First-principles data

α-cristobalite SiO2(101) with 4.9 Si-H per nm², etch step (*O)3SiH + HF(g) → (*O)2SiHF + *OH (HF breaking the Si-O back bond), 1.63 nm² cell
functional: r2SCAN+rVV10
length of the newly formed Si–F bond in the product: 1.59 Å
length of the newly formed O–H bond in the product: 0.96 Å

β-phase Si3N4(0001) with mixed surface termination, 6.0 NH2 plus 6.0 NH per nm², etch step (*N)2(*NH)SiF + HF(g) + NH3(g) → (*N)(*NH)SiF2 + *NH + NH3(g) (HF breaking the Si-N back bond (to *N), with NH3 as the proton's relay), 1.50 nm² supercell
functional: r2SCAN+rVV10
length of the newly formed Si-F bond in the product: 1.60 Å
length of the newly formed N-H bond in the product: 1.01 Å

(2×1)-reconstructed Si(100) surface with each dimer atom capped by a single H, etch step (*Si)2(*SiH)SiF + HF(g) → (*Si)(*SiH)SiF2 + *SiH (HF breaking the Si-Si back bond; doped with As; As in place of a subsurface Si, two bonds from the site), cell area 1.18 nm²
functional: r2SCAN+rVV10
remark: a state is metallic, and so sensitive to the k-mesh; for very heavy doping, and the dopant's effect is uncertain by about 0.1 eV
length of the newly formed Si–F bond in the product: 1.60 Å
length of the newly formed Si–H bond in the product: 1.49 Å

(100) surface of Si0.5Ge0.5 in the 2×1 reconstruction with one H at each end of every dimer, etch step (*Ge)(*GeH)(*Si)SiH + HF(g) → (*Ge)(*GeH)SiHF + *SiH (HF breaking the Si-Si back bond), initial coordination shell of Si: H at 1.49 Å, Si at 2.36 Å, two Ge at 2.40 and 2.45 Å, rupture of the 2.36 Å bond, supercell area 1.22 nm²
functional: r2SCAN+rVV10
remark: one random arrangement of the alloy
length of the newly formed Si–F bond in the product: 1.61 Å
length of the newly formed Si–H bond in the product: 1.48 Å